At the DFT-r2SCAN level, TaV5C3 (C2/m) shows a theoretical band gap of 0.0 eV.